At the PBEsol+SOC level, AlInMn (#131) (remark: not the ground state) shows a net magnetization of 0.53 μ_B/atom.

At the GGA-PBEsol level, ordered CaZnS$_{1.5}$Se$_{0.5}$ (#6) shows an electron band mass of 0.37 m₀.

According to r²SCAN, Au$_{3}$Hg$_{2}$In$_{3}$Te$_{8}$ (#81) has a mass density of 7.215 g/cc, an avg. NN distance r$_{NN}$ of 2.772 angstrom, a unit-cell edge length a of 6.476 angstrom, a lattice parameter c of 12.94 angstrom and a mean bond length between the Au site and its 4 nearest neighbours of 2.742 angstrom.

According to PET-OMAD-S (machine-learned potential), Al$_{2}$BiGa$_{2}$P$_{3}$ (#156) has an elastic tensor component C$_{44}$ of 27.41 GPa, a Poisson's ratio ν$_{H}$ in the Hill approximation of 0.307, a longitudinal wave speed c$_{L}$ in a polycrystal of 4.868 km/s, a transverse sound velocity v$_{t}$ of the polycrystalline aggregate of 2.568 km/s and a Debye temperature Θ$_{D}$ from the average sound velocity of 302.2 K.

According to HSE06+BSE, Cl$_{6}$LiRbSn (#149) has a binding energy E$_{b}$ of the lowest-energy direct exciton of 2.002 eV and an E$_{opt}$ (first bright exciton) of 3.087 eV.

At the r²SCAN level, Bi2Sb4O8S (P-1) shows a K$_{0}$ of 15 GPa.

At the HISS level, Mg2Cd2S3Se (P3m1) shows a theoretical minimum direct band gap of 2.768 eV.

According to MACE-MPA-0 (machine-learned potential), BeHg2MgTe4 (I-4) (remark: without LO-TO splitting) has a highest-frequency Γ mode without LO–TO splitting of 434 cm^-1.

At the PET-OMAD-S (machine-learned potential) level, InPSr (#156) shows a volume of 27.4 Å³ per atom.

At the HSE level, BaIrPdO6 (P312) shows a volume of 15.0 Å³ per atom.

Experiment gives NO2SrTa (perovskite, I4/mcm) an optical gap of 2.1 eV (powder, 298 K, diffuse reflectance onset). At the SCAN level, NO$_{2}$SrTa (#99) shows a theoretical minimum direct band gap of 1.869 eV.

According to HSE12s, CoMn$_{2}$Zn (#99) (external pressure of 2.5 GPa) has a D(E) averaged from about 0.2 eV below to about 0.2 eV above E$_{F}$ of 0.261 states/eV per atom, a spin polarisation of the electronic states near the Fermi level of -16.40 % and a highest spin magnetic moment among all atomic sites of 4.591 Bohr magnetons.